When tetragonal VPbO3 (+1.6% biaxial strain in the (110) plane, other dimensions held) is calculated with PET-OMat-S (machine-learned potential), the E_strained − E_unstrained is 3.217 meV/atom and the half-trace of the in-plane stress tensor (compression negative) is 2.098 GPa. We ran CHGNet 0.3.0 (machine-learned potential) on ordered W0.5Mo0.5O3 (P4cc) (-1% biaxial strain in the (100) plane) (remark: doubtful) and found that its E_strained − E_unstrained is 1.855 meV/atom and its half-trace of the in-plane stress tensor (compression negative) is -1.937 GPa.